We ran HSE06 hybrid DFT on Nb substituting for Ta (site 2 of 3) in Ta6Mo (I4/mmm) (1 in 30) and found that its substitution energy is -0.05 eV.

When the (110) face of ZrAu (P4/nmm) (12.4 Å thick) is calculated with r2SCAN+SOC, the density of states within about 0.2 eV of the Fermi level is 0.661 states/eV per atom.

We ran HSE06 hybrid DFT on Ir_Si in elemental silicon (Si) (Ia-3) (substituted fraction x = 1/64) (remark: doubtful: it includes the strain energy of another functional's geometry) and found that its substitution energy is -0.37 eV.

We ran vdW-DF-C09 on the (001) face of ZrNiSi (I4/mmm) (19.4 Å thick) and found that its density of states within about 0.2 eV of the Fermi level is 0.684 states/eV per atom.

We ran DFT (PBEsol) on the (110) face of InTaO3 (C2/m) (12.5 Å thick) and found that its surface energy is 0.50 J/m2.

We ran HSE06 hybrid DFT on C_i[0] in ScNi6P4 (P-6m2) (33-atom supercell, referenced to the pure elements) (remark: doubtful: it includes the strain energy of another functional's geometry) and found that its formation energy is 2.28 eV.

When RhBiS2 (R-3m) is calculated with PET-OMat-S (machine-learned potential), the bulk modulus is 80 GPa.

We ran optPBE-vdW on Mg2AuAl (Fmmm) and found that its density of states within about 0.4 eV of the Fermi level is 0.364 states/eV per atom and its energy of mixing from Mg3Al and Au3Al in the I4/mmm structure is -243.9 meV/atom.

When dicobalt diphosphate (Co2P2O7) (P21/c) is calculated with M05-2X (remark: not the ground state), the calculated widest gap near the Fermi level is 9.632 eV, the calculated gap between filled and empty levels is 9.632 eV and the largest spin moment on one atom is 2.819 μB.

We ran PET-OMat-S (machine-learned potential) on Ti3Fe2Al (P4/mmm) and found that its volume is 14.0 Å³/atom.

When Br_S (next to 4 Cd) in Cd4ZnS4Te (I-4m2) (substituted fraction x = 1/12) is calculated with r2SCAN meta-GGA, the lattice constant a is 4.223 Å, the lattice constant c is 29.84 Å, the mean distance from the doped site to its 4 nearest neighbours is 2.876 Å and the change in volume per atom is 2.940 %.

We ran r2SCAN meta-GGA on a neutral N vacancy (next to 4 Nb and 2 Ta) in Ta2NbCN2 (Cm) (36-atom cell) and found that its density of states within about 0.4 eV of the Fermi level is 0.401 states/eV per atom.

We ran DFT (PBEsol) on Sn substituting for Si in MgRuRhSi (F-43m) (1 in 8) and found that its density of states within about 0.4 eV of the Fermi level is 0.400 states/eV per atom.

When La5RuSn2 (Pbam) is calculated with r2SCAN meta-GGA, the formation energy is -0.72 eV/atom.

We ran HSE06 hybrid DFT on the (010) face of CuZn3Ga (Cmcm) (17.2 Å thick) (remark: doubtful: it includes the strain energy of another functional's geometry) and found that its surface energy is 0.96 J/m2.

When Ge_Pt[0] (next to 12 Pt) in Pt7Ge (Fm-3m) (32-atom simulation cell, Pt-rich chemical potentials) is calculated with DFT-LDA (remark: doubtful: it includes the strain energy of another functional's geometry), the formation energy is 0.64 eV.

When the (11-20) face of FeIr2Pd (R-3m) (8.1 Å thick) is calculated with HSE06 hybrid DFT (remark: doubtful: it includes the strain energy of another functional's geometry), the surface energy is 2.45 J/m2.

When the (110) surface of Mn2IrAl (F-43m) (4.1 Å film) is calculated with PBEsol+SOC, the magnetic moment is 2.10 μB/atom.

We ran DFT-LDA on Zn_Co (site 3 of 7) in FeCo7Ni2 (P3m1) (x_Zn = 14.3%) (remark: doubtful) and found that its net spin moment of the cell is 12.5 μB.

We ran HSE06 hybrid DFT on the (10-10) face of mercury polonide (HgPo) (P3121) (13.3 Å thick) and found that its ionization potential is 4.65 eV.

When Sc_Ti[0] in ScCoTiSi2 (C2/m) (30-atom supercell, referenced to the pure elements) is calculated with r2SCAN+rVV10, the formation energy is -0.14 eV.

We ran r2SCAN meta-GGA on V_Al[0] (next to 12 Ti) in Ti8Al3 (C2/m) (cell size N_atoms = 33) and found that its density of states within about 0.4 eV of the Fermi level is 1.048 states/eV per atom.

We ran SCAN+rVV10 on Bi_Pb in AgPb2ClBr4 (C2/m) (substituted fraction x = 1/6) and found that its net spin moment of the cell is 1 μB and its largest spin moment on one atom is 0.430 μB.

We ran PET-OMat-S (machine-learned potential) on CoCu8 (I4/mmm) and found that its formation energy is 0.07 eV/atom.

When the (100) surface of CaIrFeGe2 (I-4m2) (6.1 Å film) is calculated with SOGGA, the calculated band gap is 0.00 eV.

We ran optB88-vdW on a sheet of ZrNCl and found that its ionization potential is 6.58 eV.

When MgHgSi2P4 (I-4) is calculated with PBEsol+D3(BJ), the calculated widest gap near the Fermi level is 1.444 eV and the calculated gap between filled and empty levels is 1.444 eV.

When a neutral Al vacancy (site 2 of 3) in La2Au3Al4Ge (P-4m2) (30-atom cell, from the pure elements) is calculated with DFT (PBEsol), the formation energy is 2.29 eV.

We ran mTASK on Sn_As in KAs4O6Br (P6/mmm) (substituted fraction x = 1/12) and found that its net spin moment of the cell is 1 μB and its largest spin moment on one atom is 0.419 μB.

We ran DFT (PBEsol) on SrZnGa (P63/mmc) (remark: doubtful: it relaxed to a cell whose proportions differ from the given one's by over 8%) and found that its bulk modulus is 37 GPa.

We ran vdW-DF-cx on a sheet of Bi2Sb2S3Te3 (P2/m) (1 layer) and found that its electron affinity is 5.01 eV.

We ran DFT-LDA on a sheet of Hf2Pt2S3Se5 (Cm) (2 layers) (remark: doubtful) and found that its ionization potential is 5.53 eV.